Calculated properties

C replacing N near the interface between an Al2O3 overlayer and GaN(0001), 4.1 Å into the GaN from interface 1, the Ga face, (0001), of GaN against Al2O3 by DFT (r2SCAN) (remark: one site in one model; one charge is only metastable; the same calculation in HSE06 missed its lab check) => transition level above valence band of GaN (+1/0) -0.24 eV
N vacancy near the Si3N4/polar-GaN interfaces, 6.0 Å into the GaN from interface 2, the N face, (000-1), of GaN against Si3N4, at a site bonded to 4 Ga by DFT (r2SCAN) (remark: one site in one model; one charge is only metastable; the same calculation in HSE06 missed its lab check) => transition level above valence band of GaN (+3/+2) -0.11 eV, transition level above valence band of GaN (+3/+1) -0.10 eV, transition level above valence band of GaN (+2/+1) -0.09 eV, transition level above valence band of GaN (0/-1) 2.47 eV
vacant Al site close to the coherent, pseudomorphic Al0.25Ga0.75N/GaN(0001) interface, 6.1 Å into the Al0.25Ga0.75N from interface 2, the N face, (000-1), of GaN against Al0.25Ga0.75N, at a site bonded to 4 N by DFT (r2SCAN) (remark: one site in one model; one charge is only metastable; the defect moves or rebonds away from this site; a broken-symmetry spin state; the same calculation in HSE06 missed its lab check) => transition level above valence band of GaN (+2/+1) -0.01 eV
nitrogen vacancy near the Al2SiO5/GaN(0001) interface, 3.5 Å into the GaN from interface 2, the N face, (000-1), of GaN against Al2SiO5, at a site bonded to 4 Ga by DFT (r2SCAN) (remark: one site in one model; a metastable level in HSE06; not converged with the cell's size; an unsure charge correction; the same calculation in HSE06 missed its lab check) => transition level above valence band of GaN (+3/+2) 0.99 eV, transition level above valence band of GaN (+2/+1) 0.51 eV
near-interface V_Ga at HfO2/GaN(0001), 6.1 Å into the GaN from interface 1, the Ga face, (0001), of GaN against HfO2, at a site bonded to 4 N by DFT (r2SCAN) (remark: one site in one model; a metastable level in HSE06; the same calculation in HSE06 missed its lab check) => transition level above valence band of GaN (-1/-2) 1.24 eV
a Ga vacancy near the interface of SiO2 on the polar faces of GaN, 3.3 Å into the GaN from interface 1, the Ga face, (0001), of GaN against SiO2, at a site bonded to 4 N by TASK (remark: one site in one model; the same calculation in HSE06 missed its lab check) => transition level above valence band of GaN (0/-1) 0.31 eV
vacant Ga site near the interface of pseudomorphic Al0.5Ga0.5N on GaN(0001), 3.5 Å into the Al0.5Ga0.5N from interface 2, the N face, (000-1), of GaN against Al0.5Ga0.5N, at a site bonded to 4 N by TASK (remark: one site in one model; one charge is only metastable; a broken-symmetry spin state; the same calculation in HSE06 missed its lab check) => transition level above valence band of GaN (+1/0) -0.17 eV